Compound; Symmetry; Functional; Result
Zn4Pd5Mn; P4/mmm; r²SCAN; "mean Bader basin volume (Mn) 11.5 Å³; mean Bader basin volume (Pd) 16.9 Å³; mean Bader basin volume (Zn) 11.2 Å³"
C17H20Br2O; P2_1; r2SCAN+rVV10; "mean Bader basin volume (C) 8.9 Å³; mean Bader basin volume (H) 6.7 Å³; mean Bader basin volume (O) 18.8 Å³; mean Bader basin volume (Br) 36.5 Å³"
ZnCu3La; I4mm; r²SCAN; "mean Bader basin volume (La) 22.0 Å³; mean Bader basin volume (Cu) 16.5 Å³; mean Bader basin volume (Zn) 16.7 Å³"
Ag2MnFe2P3O12; C2/c; r2SCAN+U; "mean Bader basin volume (Ag) 17.9 Å³; mean Bader basin volume (Mn) 10.2 Å³; mean Bader basin volume (Fe) 8.5 Å³; mean Bader basin volume (P) 2.7 Å³; mean Bader basin volume (O) 13.0 Å³"
UGaTlBr6; P-31c; r2SCAN+U; "mean Bader basin volume (Tl) 34.9 Å³; mean Bader basin volume (Ga) 24.4 Å³; mean Bader basin volume (U) 20.4 Å³; mean Bader basin volume (Br) 42.5 Å³"
Ir2Si; Fm-3m; r²SCAN; "mean Bader basin volume (Ir) 18.9 Å³; mean Bader basin volume (Si) 6.4 Å³"
InZn2AgS4; I-42m; r²SCAN; "mean Bader basin volume (Ag) 21.9 Å³; mean Bader basin volume (Zn) 13.5 Å³; mean Bader basin volume (In) 18.6 Å³; mean Bader basin volume (S) 27.0 Å³"
PuKP2S7; P2_1/c; r²SCAN; "mean Bader basin volume (K) 22.8 Å³; mean Bader basin volume (Pu) 20.5 Å³; mean Bader basin volume (P) 10.0 Å³; mean Bader basin volume (S) 30.1 Å³"
La2Ni3InSi4; P-4m2; r²SCAN; "mean Bader basin volume (La) 20.3 Å³; mean Bader basin volume (Ni) 15.1 Å³; mean Bader basin volume (In) 18.8 Å³; mean Bader basin volume (Si) 17.2 Å³"
Fe4TmGe2; Pnnm; r²SCAN; "mean Bader basin volume (Tm) 15.0 Å³; mean Bader basin volume (Fe) 12.9 Å³; mean Bader basin volume (Ge) 18.4 Å³"
Zn2RuZr3; P-3m1; r²SCAN; "mean Bader basin volume (Zr) 15.2 Å³; mean Bader basin volume (Ru) 25.0 Å³; mean Bader basin volume (Zn) 18.7 Å³"
Ge8Se7S; P-1; r2SCAN+rVV10; "mean Bader basin volume (Ge) 19.8 Å³; mean Bader basin volume (Se) 27.3 Å³; mean Bader basin volume (S) 24.8 Å³"
Co5V; Cmmm; r²SCAN; "mean Bader basin volume (V) 9.3 Å³; mean Bader basin volume (Co) 11.4 Å³"
Ta2Ge; I4/mcm; r²SCAN; "mean Bader basin volume (Ta) 16.6 Å³; mean Bader basin volume (Ge) 17.1 Å³"
Zn3NiTi; Pm-3m; r²SCAN; "mean Bader basin volume (Ti) 10.8 Å³; mean Bader basin volume (Ni) 13.8 Å³; mean Bader basin volume (Zn) 14.6 Å³"
InZnPdIr; Pmmm; r²SCAN; "mean Bader basin volume (Ir) 19.7 Å³; mean Bader basin volume (Pd) 16.8 Å³; mean Bader basin volume (Zn) 11.3 Å³; mean Bader basin volume (In) 13.9 Å³"